Crystal	System	Theory	Remark	Core-level In 3d5/2 binding-energy shift (relative to the substrate's own line) [eV]
bixbyite In2O3 exposing an adsorbate-free (111) plane	surface In atom (bonded to 5 O, and to S of the adsorbate; 0.8 Å below the adsorbate-free surface's top heavy atom; one of 2 alike) beside reacted H2S (split into SH (on In) and H (on O)), adsorption density 0.56 nm⁻²	PBEsol ΔSCF on r2SCAN+rVV10 geometries	its lab check passed, but had no case like this; other products may be lower	0.13